First-principles data

At the r²SCAN+rVV10 level, a vanadium-for-Ge substitution in α-GeTe shows a number of unpaired electrons (q = 0) of 3 and a local magnetic moment on the V atom in charge state 0, within its PAW sphere of 2.61 Bohr magnetons.
According to r2SCAN meta-GGA, a Ta(La) center in hexagonal La2O3 (space group P-3m1, no. 164) (remark: the spin is unsure) has a number of unpaired electrons (q = +2) of 0.0, a number of unpaired electrons (q = +1) of 1, a number of unpaired electrons (q = 0) of 0.0, a number of unpaired electrons (q = -3) of 1, a number of unpaired electrons (q = -4) of 0.0 and a local magnetic moment on the Ta atom in charge state +1, within its PAW sphere of 0.49 Bohr magnetons.